compound & symmetry & method & heat of formation [eV/atom] \\
\hline
RuPd5GeSi2 & Amm2 & hybrid DFT (HSE06) & -0.68 \\